Calculated properties

Ga3B2As5 (#8), B_i^{0} defect, 30-atom supercell, elemental reference states by DFT-PBEsol -> ΔEf 2.52 eV
cubic ZrN, V_Zr^{0} defect, 32-site supercell, μ_Zr at the Zr-rich limit by DFT-PBE -> ΔEf 3.04 eV
BiSb5Se3Te6 (#8), Cu_i^{0} defect, 45-atom supercell, elemental reference states by DFT (LDA) (remark: doubtful) -> ΔEf 1.01 eV
ordered Sb0.5As1.5In (#187), Sb_As^{0} defect (next to 3 In and 3 Sb), 24-atom supercell, elemental reference states by MACE-MPA-0 (machine-learned potential) -> ΔEf 0.06 eV
ScVSi2S2 (#99), Si_V^{0} defect, 24-atom supercell, elemental reference states by revPBE (remark: doubtful: it includes the strain energy of another functional's geometry) -> ΔEf 2.59 eV
ordered AlSe0.5S0.5 (#31), Se_S^{0} defect, 32-atom supercell, elemental reference states by DFT (LDA) (remark: doubtful: it includes the strain energy of another functional's geometry) -> ΔEf 0.52 eV
NiAs-type NiTe, H_i^{0} defect, 32-site supercell, μ_Ni at the Ni-rich limit by PET-OMat-S (machine-learned potential) -> ΔEf 0.87 eV
Hf5C3N2 (#166), V_Hf^{0} defect (next to 6 N), 30-atom supercell, elemental reference states by PET-OMAD-S (machine-learned potential) -> ΔEf 3.51 eV
TiTaAl4 (#74), V_Al^{0} defect (site 1 of 4), 24-atom supercell, elemental reference states by DFT-PBEsol -> ΔEf 2.20 eV
ordered Sn0.1Si0.4Ge0.5 (#8), Sn_Si^{0} defect (site 4 of 4), 30-atom supercell, elemental reference states by PET-OMat-S (machine-learned potential) -> ΔEf 0.18 eV
parascandolaite (KMgF3), V_K^{0} defect, 40-atom supercell, elemental reference states by DFT (r2SCAN) -> ΔEf 7.33 eV
ordered In0.5Ga0.5S0.5Se0.5 (#187), V_Se^{0} defect, 32-atom supercell, elemental reference states by PBE+D3(BJ) (remark: doubtful) -> ΔEf 1.74 eV
Ca2SnPCl3 (#123), V_Cl^{0} defect (next to 2 Ca and 2 Sn), 28-atom supercell, elemental reference states by PBE+D3(BJ) -> ΔEf 3.13 eV
ordered In0.5Ga0.5As (#156), Ga_In^{0} defect, 36-atom supercell, elemental reference states by DFT-PBEsol -> ΔEf -0.30 eV
GeSi2 (#8), Si_Ge^{0} defect (site 3 of 4), 36-site supercell, μ_Ge at the Ge-rich limit by DFT (r2SCAN) (remark: doubtful: it includes the strain energy of another functional's geometry) -> ΔEf -0.06 eV
SnZnSeTe (#160), Te_Sn^{0} defect, 28-atom supercell, elemental reference states by DFT (LDA) (remark: doubtful: it includes the strain energy of another functional's geometry) -> ΔEf 1.23 eV
TiHfCN (R3m), neutral C vacancy, 28-atom cell, from the pure elements by optB88-vdW (remark: doubtful: it includes the strain energy of another functional's geometry) -> ΔEf 1.77 eV
BAl3P2As2 (#156), P_Al^{0} defect (next to 4 As), 32-atom supercell, elemental reference states by AM05 (remark: doubtful: it includes the strain energy of another functional's geometry) -> ΔEf 2.13 eV
In2GaN3 (#156), Ga_i^{0} defect, 36-atom supercell, elemental reference states by DFT (LDA) (remark: doubtful: it includes the strain energy of another functional's geometry) -> ΔEf 2.75 eV
α-MoCl3 (C2/m), neutral Mo interstitial, 32-atom cell, Cl-rich by rVV10 -> ΔEf 7.63 eV
PtGe2 (#58), V_Pt^{0} defect, 24-site supercell, μ_Ge at the Ge-rich limit by revPBE (remark: doubtful: it includes the strain energy of another functional's geometry) -> ΔEf 1.07 eV
ScAlN2 (Pmmm), neutral Al vacancy, under +1.6% of biaxial strain in the (100) plane ({110} on the underlying cubic axes), 64-atom cell, from the pure elements by r2SCAN+D3(BJ) (remark: doubtful: it includes the strain energy of another functional's geometry) -> ΔEf 5.98 eV
Mg2AlN2I (I-4m2), neutral Mg-on-Al antisite, 30-atom cell, from the pure elements by PET-OMat-S (machine-learned potential) -> ΔEf 0.34 eV
Nb4VS8 (#194), S_i^{0} defect, 26-atom supercell, elemental reference states by SevenNet-l3i5 (machine-learned potential) -> ΔEf 2.28 eV